Calculated properties

monoclinic AuGaS$_{2}$ in Cc, No. 9, (010) face, 4.2-Å-thick slab; PET-MAD-S 1.6+D3(BJ) (machine-learned potential); surface energy: 0.15 J/m^2
orthorhombic Ba$_{3}$Sr$_{2}$Ca in Cmmm, No. 65, (100) face, 6.6-Å-thick slab; optB88-vdW (remark: doubtful: it includes the strain energy of another functional's geometry); surface energy: 0.37 J/m^2
Hg5SeTe4 in I-4, (100) surface, 5.1 Å film; PET-OMAD-S (machine-learned potential); surface energy: 0.25 J/m^2
TaW2Mo2 in R-3m, (0001) surface, 9.1 Å film; vdW-DF-cx (remark: doubtful: it includes the strain energy of another functional's geometry); surface energy: 3.64 J/m^2
orthorhombic K$_{2}$CuVSe$_{4}$ in Fddd, No. 70, (100) face, 4.2-Å-thick slab; GGA-PBEsol; surface energy: 0.82 J/m^2
trigonal Zr$_{2}$CuZn$_{6}$ in P-3m1, No. 164, (0001) face, 11.0-Å-thick slab; HSE06 (remark: doubtful: it includes the strain energy of another functional's geometry); surface energy: 1.20 J/m^2
SrCa2Zn2 in I4/mmm, (100) surface, 7.4 Å film; r²SCAN; surface energy: 0.50 J/m^2
monoclinic ThTlTe$_{2}$Br in P2$_{1}$/m, No. 11, (010) face, 8.9-Å-thick slab; r²SCAN; surface energy: 0.42 J/m^2
hexagonal TaZn$_{3}$ in P6$_{3}$/mmc, No. 194, (10-11) face, 9.4-Å-thick slab; HSE06 (remark: doubtful: it includes the strain energy of another functional's geometry); surface energy: 2.26 J/m^2
rhombohedral CaYSeS in R3m, No. 160, (11-20) face, 5.9-Å-thick slab; HSE06 (remark: doubtful: it includes the strain energy of another functional's geometry); surface energy: 0.97 J/m^2
tetragonal Zr$_{2}$TaFe in P4mm, No. 99, (110) face, 8.8-Å-thick slab; LDA (remark: doubtful: it includes the strain energy of another functional's geometry); surface energy: 2.18 J/m^2
monoclinic BaGaTaO$_{5}$ in C2/c, No. 15, (110) face, 10.7-Å-thick slab; HSE06; surface energy: 0.63 J/m^2
monoclinic SrAu$_{3}$Sn$_{2}$ in C2/m, No. 12, (110) face, 9.2-Å-thick slab; HSE06 (remark: doubtful: it includes the strain energy of another functional's geometry); surface energy: 0.62 J/m^2
Sc4AgCu in P4/mmm, (110) surface, 4.6 Å film; GGA-PBEsol; surface energy: 1.17 J/m^2
Sc3Au2CuZn3 in P-62m, (10-10) surface, 18.2 Å film; GGA-PBEsol; surface energy: 1.66 J/m^2
ZrNiGe in P4/nmm, (001) surface, 12.8 Å film; HSEsol (remark: doubtful: it includes the strain energy of another functional's geometry); surface energy: 1.53 J/m^2
tetragonal MgAg$_{2}$Cu in I-4m2, No. 119, (100) face, 3.9-Å-thick slab; r²SCAN; surface energy: 1.06 J/m^2
cubic Li$_{2}$MgIn in Fm-3m, No. 225, (110) face, 9.4-Å-thick slab; PET-OMAD-S (machine-learned potential); surface energy: 0.66 J/m^2
tetragonal Sr$_{2}$PdGa$_{10}$ in I4/mmm, No. 139, (101) face, 4.3-Å-thick slab; vdW-DF2 (remark: doubtful: it includes the strain energy of another functional's geometry); surface energy: 0.57 J/m^2
rhombohedral Sc$_{4}$RhPd$_{2}$Ga in R-3m, No. 166, (10-10) face, 4.0-Å-thick slab; r²SCAN; surface energy: 1.51 J/m^2
tetragonal LaAgOSe in P4/nmm, No. 129, (100) face, 8.2-Å-thick slab; HISS (remark: doubtful: it includes the strain energy of another functional's geometry); surface energy: 0.86 J/m^2
tetragonal Ca$_{5}$Ag in P4/mmm, No. 123, (110) face, 5.3-Å-thick slab; HSE06 (remark: doubtful: it includes the strain energy of another functional's geometry); surface energy: 0.48 J/m^2
tetragonal TaIr$_{2}$Cu in I4/mmm, No. 139, (100) face, 7.9-Å-thick slab; PET-MAD-S 1.6 (machine-learned potential); surface energy: 2.82 J/m^2
tetragonal VRh$_{8}$ in I4/mmm, No. 139, (100) face, 8.0-Å-thick slab; r2SCAN+SOC; surface energy: 2.63 J/m^2
cubic SnCoGe in F-43m, No. 216, (110) face, 6.2-Å-thick slab; HSEsol (remark: doubtful: it includes the strain energy of another functional's geometry); surface energy: 1.25 J/m^2
MgZrN2 in I41/amd, (110) surface, 11.0 Å film; HISS (remark: doubtful: it includes the strain energy of another functional's geometry); surface energy: 2.97 J/m^2
orthorhombic TiMo in Pmmn, No. 59, (010) face, 4.4-Å-thick slab; EAM (force field); surface energy: 1.72 J/m^2
tetragonal Pd$_{2}$Te in I4/mmm, No. 139, (001) face, 12.3-Å-thick slab; HSE06 (remark: doubtful: it includes the strain energy of another functional's geometry); surface energy: 1.04 J/m^2
rhombohedral Y$_{4}$PdCu$_{2}$Zn in R-3m, No. 166, (11-20) face, 9.8-Å-thick slab; SevenNet-l3i5 (machine-learned potential); surface energy: 0.67 J/m^2
cubic MgS$_{2}$ in Pa-3, No. 205, (001) face, 12.1-Å-thick slab; PBEsol+D3 (remark: doubtful: it includes the strain energy of another functional's geometry); surface energy: 0.72 J/m^2
cubic LiScPdSn in F-43m, No. 216, (110) face, 11.4-Å-thick slab; GGA-PBEsol; surface energy: 1.31 J/m^2
α-UO$_{3}$ in P-3m1, No. 164, (10-10) face, 9.8-Å-thick slab; HSE06; surface energy: 0.63 J/m^2